Simulation summary

When rhombohedral BaZn₃V₂O₈(OH)₂ (R3̄m) is calculated with r²SCAN, the strongest infrared line is 3031 cm-1, the strongest infrared line's intensity is 8917 km/mol, the total infrared intensity is 20291 km/mol and the highest polar longitudinal frequency is 3123 cm-1. We ran r2SCAN+rVV10 and r2SCAN on monoclinic CdZn₂Te₃ (cadmium zinc telluride) (Cc) and found that its strongest infrared line is 174 cm-1, its strongest infrared line's intensity is 169 km/mol, its total infrared intensity is 797 km/mol and its highest polar longitudinal frequency is 200 cm-1. When pyrite-type CdS₂ (Pa3̄) is calculated with r²SCAN, the strongest infrared line is 145 cm-1, the strongest infrared line's intensity is 366 km/mol, the total infrared intensity is 554 km/mol and the highest polar longitudinal frequency is 240 cm-1. When monoclinic Zn₂TeS (Cm) is calculated with r²SCAN, the strongest infrared line is 245 cm-1, the strongest infrared line's intensity is 231 km/mol, the total infrared intensity is 966 km/mol and the highest polar longitudinal frequency is 321 cm-1. When trigonal WMoSe₂S₂ (P3̄m1) is calculated with r2SCAN+rVV10 and r2SCAN, the strongest infrared line is 293 cm-1, the strongest infrared line's intensity is 94.6 km/mol, the total infrared intensity is 110 km/mol and the highest polar longitudinal frequency is 429 cm-1. When Sr2YCu2CoO7 (Ima2) is calculated with r2SCAN+U and HSE06, the strongest infrared line is 613 cm-1, the strongest infrared line's intensity is 959 km/mol, the total infrared intensity is 8567 km/mol and the highest polar longitudinal frequency is 717 cm-1. When orthorhombic bismuth selenide iodide (BiSeI) (Pnma) is calculated with r2SCAN+rVV10 and r2SCAN, the strongest infrared line is 47 cm-1, the strongest infrared line's intensity is 247 km/mol, the total infrared intensity is 595 km/mol and the highest polar longitudinal frequency is 194 cm-1. When monoclinic lanthanum orthotantalate (LaTaO₄) (C2/c) is calculated with r²SCAN, the strongest infrared line is 542 cm-1, the strongest infrared line's intensity is 1404 km/mol, the total infrared intensity is 6318 km/mol and the highest polar longitudinal frequency is 820 cm-1. We ran r²SCAN on monoclinic ScMo₂O₇F (P2/c) and found that its strongest infrared line is 550 cm-1, its strongest infrared line's intensity is 3140 km/mol, its total infrared intensity is 13400 km/mol and its highest polar longitudinal frequency is 999 cm-1. When monoclinic Ti₂VO₅ (titanium vanadium oxide) (C2/c) is calculated with r2SCAN+U and PBEsol+U, the strongest infrared line is 444 cm-1, the strongest infrared line's intensity is 2068 km/mol, the total infrared intensity is 13190 km/mol and the highest polar longitudinal frequency is 773 cm-1. When Gd2Cl3 (C2/m) is calculated with r2SCAN+rVV10 and HSE06, the strongest infrared line is 192 cm-1, the strongest infrared line's intensity is 112 km/mol, the total infrared intensity is 719 km/mol and the highest polar longitudinal frequency is 244 cm-1. We ran r2SCAN and HSE06 on monoclinic SrCu₂F₆ (strontium copper fluoride) (C2/m) and found that its strongest infrared line is 450 cm-1, its strongest infrared line's intensity is 469 km/mol, its total infrared intensity is 1782 km/mol and its highest polar longitudinal frequency is 553 cm-1. We ran r2SCAN+U and HSE06 on In2V2O7 (Cm) and found that its strongest infrared line is 355 cm-1, its strongest infrared line's intensity is 3808 km/mol, its total infrared intensity is 19301 km/mol and its highest polar longitudinal frequency is 843 cm-1. When orthorhombic Sr₂BiGaS₅ (strontium bismuth gallium sulfide) (Cmc2₁) is calculated with r2SCAN+rVV10 and r2SCAN, the strongest infrared line is 125 cm-1, the strongest infrared line's intensity is 699 km/mol, the total infrared intensity is 3936 km/mol and the highest polar longitudinal frequency is 393 cm-1. When monoclinic Na₂MnP₅O₁₅ (P2₁/m) is calculated with r2SCAN+U and HSE06, the strongest infrared line is 986 cm-1, the strongest infrared line's intensity is 3267 km/mol, the total infrared intensity is 16737 km/mol and the highest polar longitudinal frequency is 1342 cm-1. When hexagonal NaSm₃SiS₇ (P6₃) is calculated with r²SCAN, the strongest infrared line is 250 cm-1, the strongest infrared line's intensity is 981 km/mol, the total infrared intensity is 5478 km/mol and the highest polar longitudinal frequency is 570 cm-1.